Simulation summary

| Compound | Space group | System | Method | Result |
|---|---|---|---|---|
| Mn2AsF | I212121 | - | r2SCAN | magnetic moment 0.00 μB/atom |
| CdZnO$_2$ | Pmc2$_1$ | (010) face | r2SCAN | ionization potential 5.57 eV |
| Cs$_3$Sc(BO$_3$)$_2$ | P2$_1$ | - | r2SCAN | volume 20.1 Å³/atom |
| LiYFeH6 | F-43m | - | r2SCAN | magnetic moment 0.00 μB/atom |
| LaGaAlN$_3$ | Cc | - | r2SCAN | density 5.66 g/cm³; energy above competing phases 48 meV/atom; cohesive energy 5.36 eV/atom |
| Ti$_6$ON | P$\bar{3}$1c | (10$\bar{1}$1) face | r2SCAN | work function 3.22 eV |
| BiAsO$_3$ | P2$_1$3 | - | a calculation of effective masses (r2SCAN on HSE06's structure, without spin-orbit coupling) | distance from the electrons' edge to the other spin's 0.00 eV; electrons' distance to the next band at their edge 0.12 eV; holes' least distance to the next band, among the states near their edge 0.00 eV; hole mass in the lightest direction 6.84 mₑ; hole mass in the heaviest direction 6.84 mₑ; distance from the holes' edge to the other spin's 0.00 eV |
| PtBe$_5$ | F$\bar{4}$3m | temperature: 300 | r2SCAN | lattice thermal conductivity along c at 300 K by the Boltzmann equation in r2SCAN 20.34 W/(m K) |
| Hf3Ni3Sb4 | I-43d | - | r2SCAN | volume 18.5 Å³/atom |
| Na$_2$LiTaNb$_2$O$_6$ | Cmcm | - | HSE06 | calculated band gap 2.39 eV |
| Sc$_2$HfTaOs$_4$ | P4/mmm | - | r2SCAN | bulk modulus 229 GPa |
| ZnGa$_2$SnN$_4$ | I$\bar{4}$ | - | r2SCAN | formation energy -0.36 eV/atom |
| Sn$_{27}$O$_{52}$ | P2/m | - | HSE06 | calculated band gap 1.09 eV |
| LiScMg$_2$B$_8$ | P6/mmm | - | r2SCAN | volume 9.5 Å³/atom |
| ScMgGaAl5 | P4/mmm | - | PBEsol | density 3.34 g/cm³; energy above competing phases 56 meV/atom; states at Fermi level 0.38 per eV per atom |
| Sc$_2$AlSi$_2$ | P4/mbm | spin-orbit: if heavy | phonons alone in r2SCAN, at 300 K | phonon-limited resistivity at 300 K 27.04 μΩ cm; mean free path of electrons at 300 K in r2SCAN, with any correction for spin-orbit coupling 9.0 nm |
| SnBi$_8$Se | R3m | - | r2SCAN+rVV10 | formation energy -0.07 eV/atom |
| TlBa$_6$Zr$_6$SbO$_{21}$ | R$\bar{3}$ | - | r2SCAN | density 6.60 g/cm³; energy above competing phases -2 meV/atom; cohesive energy 6.45 eV/atom |
| Zr$_2$CN | Fd$\bar{3}$m | - | PBEsol | density 7.05 g/cm³; energy above competing phases 7 meV/atom; states at Fermi level 0.25 per eV per atom |
| LiBe2AlGe4S8Cl8 | Cc | - | r2SCAN | calculated band gap 2.93 eV |
| α-sodium metaaluminate | - | - | r2SCAN | shear modulus 107 GPa; Young's modulus 260 GPa |
| Na$_2$GdYSe$_4$ | R$\bar{3}$m | - | r2SCAN | volume 25.9 Å³/atom |
| CuPt2O3 | Cccm | temperature: 300 | Boltzmann equation in r2SCAN+rVV10 | mean width of the phonons, as a share of their frequency, at 300 K by the Boltzmann equation in r2SCAN 0.49 %; share of the lattice thermal conductivity that is tunnelling between modes at 300 K by the Boltzmann equation in r2SCAN 0.41 % |
| PtGa$_2$Te$_4$ | I4/m | - | HSE06+D3 | magnetic moment 0.00 μB/atom |